{"compound": "a-InGaZnO4 at a low density of 4.75 g/cm³", "system": "Zn atom (bonded to 4 O; 3.88 Å from the defect) at an O vacancy holding two H (charge 0; as two H on metals; the missing O was bonded to 1 Ga and 2 Zn; nearest metals Ga at 1.8 Å, Zn at 2.0 Å, Zn at 2.8 Å, In at 2.9 Å and Ga at 3.7 Å)", "method": "LAK on r²SCAN geometries", "remark": "such values missed their lab check; a learned potential made the glass", "⁶⁷Zn quadrupole coupling C_Q (eQV_zz/h) [MHz]": -18.8}